First-principles data

Formula; Symmetry; System; experimental value; Method; Remark; Result
α-Fe2O3; R-3c; at 10 GPa; Fe2O3 (α (hematite), R-3c) at ambient pressure: saturation moment per atom = 0.002 μB (in a saturating field, along perpendicular to [111], weak ferromagnetic moment of canted antiferromagnet); optB88-vdW+SOC; doubtful: the result may owe much to the strain of another method's geometry; magnetic moment 0.40 μB per atom
BaSrPb2Se4; P2/m; -; -; DFT (LDA); -; formation energy from the elements -1.28 eV atom⁻¹
YRu2GeP; No. 107; -; -; RPA@r2SCAN; -; formation energy from the elements -0.90 eV atom⁻¹
ZrRuCoGa; F-43m; -; -; hybrid DFT (HSE06); doubtful: it includes the strain energy of another functional's geometry; formation energy from the elements -0.58 eV atom⁻¹